Formula; Symmetry; Functional; Largest spin moment on one atom [μB]
tetragonal F4 K1 Mn1 Na1; I4mm; PBE+U; 4.694